Computed values

According to PBEsol, ZrPd7As2 in I4/mmm has a DOS near E_F (about ±0.2 eV) of 0.439 states/eV per atom, a G_Hill of 45.78 GPa, a Young's modulus (Voigt–Reuss–Hill average) of 126.1 GPa, a c11 of 223.4 GPa, a c12 of 134.1 GPa and a c13 of 156.0 GPa.
At the HSE12 level, the (11-20) surface of Zr4SiC2P in P-6m2 (6.7 Å film) shows a DOS near E_F (about ±0.2 eV) of 0.392 states/eV per atom.